First-principles data

| compound | space group | method | result |
|---|---|---|---|
| SrGe2B2O8 | Pnma | r2SCAN | electron DOS effective mass 0.53 m0; 300 K effective density of conduction-band states NC 9.6e+18 cm^-3; energy distance from the lowest conduction band to the next 1.18 eV; effective hole mass 19 m0; m*_DOS,h 15 m0; effective DOS Nv (T = 300 K) 1.5e+21 cm^-3 |
| NaLiY2F8 | Cmcm | r2SCAN | electron DOS effective mass 0.66 m0; 300 K effective density of conduction-band states NC 1.4e+19 cm^-3; energy distance from the lowest conduction band to the next 0.64 eV; effective hole mass 6.6 m0; m*_DOS,h 7.7 m0; effective DOS Nv (T = 300 K) 5.4e+20 cm^-3 |
| TiPdPb | F-43m | r2SCAN | electron DOS effective mass 2.3 m0; 300 K effective density of conduction-band states NC 8.7e+19 cm^-3; energy distance from the lowest conduction band to the next 0.33 eV; effective hole mass 1.2 m0; m*_DOS,h 3.4 m0; effective DOS Nv (T = 300 K) 1.6e+20 cm^-3 |
| Cs3Li2UCl9 | P-3m1 | r2SCAN+U | electron DOS effective mass 8.1 m0; 300 K effective density of conduction-band states NC 5.8e+20 cm^-3; separation between the lowest conduction band and the next one of the same spin 0.00 eV; ΔE from CBM to opposite-spin CBM 0.93 eV; effective hole mass 24 m0; m*_DOS,h 6.3 m0 |
| B2P2N2Br4Cl6 | Cmce | r2SCAN+rVV10 | electron DOS effective mass 5.9 m0; 300 K effective density of conduction-band states NC 3.6e+20 cm^-3; energy distance from the lowest conduction band to the next 0.00 eV; effective hole mass 9.7 m0; m*_DOS,h 14 m0; effective DOS Nv (T = 300 K) 1.3e+21 cm^-3 |
| BaCuScTe2S | Cmcm | r2SCAN+rVV10 | electron DOS effective mass 0.52 m0; 300 K effective density of conduction-band states NC 9.5e+18 cm^-3; energy distance from the lowest conduction band to the next 0.40 eV; effective hole mass 0.48 m0; m*_DOS,h 0.59 m0; effective DOS Nv (T = 300 K) 1.1e+19 cm^-3 |
| Tl3ErI6 | C2 | r2SCAN+rVV10 | electron DOS effective mass 0.58 m0; 300 K effective density of conduction-band states NC 1.1e+19 cm^-3; energy distance from the lowest conduction band to the next 0.53 eV; effective hole mass 0.66 m0; m*_DOS,h 0.68 m0; effective DOS Nv (T = 300 K) 1.4e+19 cm^-3 |
| FrAuBr3 | I4/mmm | r2SCAN+rVV10 | electron DOS effective mass 1.5 m0; 300 K effective density of conduction-band states NC 4.6e+19 cm^-3; energy distance from the lowest conduction band to the next 2.52 eV; effective hole mass 0.19 m0; m*_DOS,h 0.79 m0; effective DOS Nv (T = 300 K) 1.8e+19 cm^-3 |